First-principles data

Compound, System, Theory, Remark, Energy (enthalpy) relative to AbBcBbA BcCaCcB stacking [meV per unit cell], Vertical distance between the nearest atomic planes of adjacent layers [Å], Potential step (top vacuum minus bottom vacuum) [mV]
a parallel bilayer of MoSi2N4 with its upper layer shifted 5/12 of the cell's long diagonal from AbBcBbA AbBcBbA stacking, "under a vertical pressure of 8 GPa, sites lettered from the bottom, anions in capitals, AbBcBbA BcCaCcB is at 1/3", r2SCAN+rVV10, not checked against measurements, 20.28, 2.633, 235.2